First-principles data

Calculations on monoclinic strontium monoaluminate in P21/m, monoclinic with AM05 (remark: doubtful) yield a m_h* (harmonic average over directions) of 1.040 m_e.
With r²SCAN, we obtain for trigonal NPSe in P32, trigonal (remark: doubtful) a m_h* (harmonic average over directions) of 0.874 m_e.
With r2SCAN+D4, we obtain for In2Br5Cl in P1 (remark: doubtful) a m_h* (harmonic average over directions) of 1.695 m_e.
With HSE06, we obtain for cubic CsKRbSb in F-43m, cubic (remark: doubtful) a m_h* (harmonic average over directions) of 0.854 m_e.